Calculated properties

Calculations on MgTlSb (Pnma) with r2SCAN+rVV10 (remark: without LO-TO splitting) yield a highest phonon wavenumber at q = 0 (without LO–TO splitting) of 240 cm⁻¹.
With HSE, we obtain for RbAsCl6 (R-3) a calculated electronic band gap of 2.31 eV.
Calculations on YOSe (P4/nmm) with r²SCAN yield a ρ of 5.48 g cm⁻³, an E_hull (compound itself excluded from the hull) of 138 meV per atom, a cohesive energy of 5.88 eV per atom and a D(EF) of 0.12 per eV per atom.
With HSE, we obtain for ordered Mg0.25Zn0.75O (Pm-3m) (remark: or more) a minimum vertical separation between the two lowest conduction bands near the CBM (HSE06) of 3.00 eV.
With DD-r2SCANH with spin-orbit coupling, we obtain for BaTeO3 (R3m) an Eg^dir − Eg (DD-r2SCANH) of 0.00 eV.
With phonons alone in PBEsol, with the spins held in order, at 300 K, we obtain for Fe2Al (P-3m1) an electron-phonon resistivity ρe-ph at room temperature of 7.96 uOhm cm and a phonon-limited electron mean free path at room temperature of 14.8 nm.
With a fit to the RPA's screening (on r2SCAN's bands), we obtain for HgSiF6 (R-3) a screening parameter of 1.46 Å⁻¹.
With r²SCAN, we obtain for Pd2SbTe (P-6m2) a net magnetization of 0.00 Bohr magnetons per atom.